[LAK on r2SCAN geometries] In-Ga-O in the amorphous phase (In:Ga at. ratio 3:1), O atom (bonded to 2 In and 1 Ga; 3.03 Å from the defect) at an O vacancy (charge 0; the missing O was bonded to 3 In; nearest metals In at 1.6 Å, In at 2.2 Å, In at 2.6 Å, In at 2.8 Å and Ga at 3.0 Å) (remark: such values missed their lab check; a learned potential made the glass): nuclear quadrupole coupling constant C_Q of ¹⁷O = 4.32 MHz
[HSE06 on r2SCAN geometries] amorphous indium gallium zinc oxide with an atomic ratio of In:Ga:Zn = 2:3:1, O atom (bonded to 2 In and 2 Ga; 2.64 Å from the defect) at an O vacancy holding two H (charge +2; as one H on metal and a hydroxyl; the missing O was bonded to 2 In and 2 Ga; nearest metals Ga at 1.9 Å, Ga at 2.4 Å, In at 2.5 Å, In at 3.0 Å and In at 3.4 Å) (remark: such values missed their lab check; a learned potential made the glass): nuclear quadrupole coupling constant C_Q of ¹⁷O = -2.95 MHz
[HSE06 on r2SCAN geometries] amorphous indium gallium zinc oxide with an atomic ratio of In:Ga:Zn = 1:3:6, O atom (bonded to 2 In and 2 Zn; 2.61 Å from the defect) at an O vacancy holding one H (charge +1; as H on metal; the missing O was bonded to 3 In and 1 Zn; nearest metals In at 2.2 Å, In at 2.5 Å, Zn at 2.5 Å, In at 2.5 Å and In at 3.0 Å) (remark: such values missed their lab check; a learned potential made the glass): nuclear quadrupole coupling constant C_Q of ¹⁷O = 2.80 MHz
[HSE06 on r2SCAN geometries] In-Zn-O in the amorphous phase (In:Zn at. ratio 1:2), O atom (bonded to 3 Zn at 1.86 to 1.90 Å), pristine structure from quench run 6 (remark: such values missed their lab check; a learned potential made the glass; the sign means little, as η is near 1): nuclear quadrupole coupling constant C_Q of ¹⁷O = -3.05 MHz